PET-OMat-S (machine-learned potential) run on CoNbGe₂ (cobalt niobium germanide) (space group P4/nmm), (100) surface, 9.2 Å thick finished: E_surf = 1.75 J m-2
PBEsol run on Sr2AsCl (space group R-3m), (11-20) surface, 4.5 Å film finished: E_surf = 0.62 J m-2
optB88-vdW run on NaSrAs (space group F-43m), (110) surface, 10.1 Å film (remark: doubtful: it includes the strain energy of another functional's geometry) finished: E_surf = 0.62 J m-2
r2SCAN run on (110)-oriented NaCNS surface (space group Pnma), 9.6 Å thick finished: E_surf = 0.27 J m-2
r²SCAN+rVV10 run on (010)-oriented GeO₂ surface (space group Pna2₁), 10.8 Å thick finished: E_surf = 1.73 J m-2
r2SCAN run on Ti2Ni2Ga (space group P4/mbm), (101) surface, 9.6 Å film finished: E_surf = 2.14 J m-2
LDA run on (101)-oriented intermetallic Zr₂Ir surface (space group I4/mcm), 8.5 Å thick (remark: doubtful: it includes the strain energy of another functional's geometry) finished: E_surf = 2.04 J m-2
SevenNet-l3i5 (machine-learned potential) run on In3AsSSe2 (space group Pmn21), (100) surface, 8.2 Å film finished: E_surf = 0.27 J m-2
WC run on SrSn2Se3 (space group P-3m1), (10-10) surface, 11.1 Å film (remark: doubtful: it includes the strain energy of another functional's geometry) finished: E_surf = 0.49 J m-2
PET-MAD-S 1.6 (machine-learned potential) run on Ca2Ta2O7 (space group C2/m), (110) surface, 16.3 Å film finished: E_surf = 0.89 J m-2
r2SCAN run on (112̄0)-oriented Bi₂AsS surface (space group R3̄m), 6.0 Å thick finished: E_surf = 0.49 J m-2
PBEsol run on Tl4ZrTe4 (space group C2/m), (110) surface, 12.1 Å film finished: E_surf = 0.33 J m-2
PET-OMat-S (machine-learned potential) run on AuSnSbTe3 (space group P21/m), (010) surface, 6.4 Å film finished: E_surf = 0.16 J m-2
HSE06 run on Zr6C5 (space group C2/m), (110) surface, 4.7 Å film (remark: doubtful: it includes the strain energy of another functional's geometry) finished: E_surf = 2.69 J m-2
SevenNet-l3i5 (machine-learned potential) run on (110)-oriented intermetallic Ba₃MgAg₂ surface (space group P4/mmm), 8.6 Å thick finished: E_surf = 0.24 J m-2
mBEEF run on SrPd₂P₄ (strontium palladium phosphide) (space group I4/mmm), (100) surface, 10.3 Å thick (remark: doubtful: it includes the strain energy of another functional's geometry) finished: E_surf = 0.44 J m-2
PET-OMat-S (machine-learned potential) run on (100)-oriented LaRh₂Si₂N surface (space group I4/mmm), 4.0 Å thick finished: E_surf = 1.49 J m-2
PBEsol+SOC run on (112̄0)-oriented intermetallic CoNi₂Cu surface (space group R3̄m), 4.9 Å thick (remark: doubtful: it includes the strain energy of another functional's geometry) finished: E_surf = 2.51 J m-2
MS-B86bl run on Ca2BiSb (space group R3m), (11-20) surface, 9.8 Å film (remark: doubtful: it includes the strain energy of another functional's geometry) finished: E_surf = 0.62 J m-2
r²SCAN-L run on (100)-oriented intermetallic TiRh₂ surface (space group Pnma), 10.5 Å thick (remark: doubtful: it includes the strain energy of another functional's geometry) finished: E_surf = 2.39 J m-2
HSE06 run on (100)-oriented intermetallic PdAg₈ surface (space group I4/mmm), 8.6 Å thick (remark: doubtful: it includes the strain energy of another functional's geometry) finished: E_surf = 0.95 J m-2
r2SCAN run on (010)-oriented intermetallic Hf₂CoAu surface (space group P2₁/m), 4.2 Å thick finished: E_surf = 1.92 J m-2
PET-OMat-S (machine-learned potential) run on L12 Pt3Sn (space group Pm-3m), (111) surface, 4.6 Å film finished: E_surf = 1.15 J m-2
PET-OMat-S (machine-learned potential) run on RhNi3Si2 (space group Pmc21), (010) surface, 13.8 Å film finished: E_surf = 2.04 J m-2